DFT results

r2SCAN+rVV10 predicts that the ligand transfer F* + TiBr4 → Br* + TiFBr3, which hands Br to a top Ga atom (originally bonded to 3 F and 2 O) on fluorinated beta-Ga2O3(010), 11.6 F/nm² (surface area of 1.37 nm² per cell) (remark: the surface is metastable, as it has a lower form) has a zero-point correction to the activation barrier (from the adsorbed state) of 0.01 eV, a zero-point correction to the transition-state energy (relative to the separated reactants) of 0.03 eV, a zero-point correction to the adsorption energy before reaction of 0.02 eV and a zero-point correction to the reaction energy (from the separated reactants to the separated products) of 0.01 eV.